DFT results

DFT (LDA) predicts that Pd2AuZn (P4/mmm) has an average DOS within approximately ±0.4 eV of the Fermi level of 0.295 states/eV per atom.
rev-vdW-DF2 predicts that a (010) film of SrYAuSe3 (~8 Å thick, indexed on the ordered crystal's axes) has an electron affinity (EA) of 3.92 eV.
LDA+U predicts that Mg3CoF8 (C2/m) has a magnetic moment per atom of 0.25 μB per atom.
r2SCAN+SOC gives NiCuAl2 (Fm-3m) an average DOS within approximately ±0.4 eV of the Fermi level of 0.221 states/eV per atom.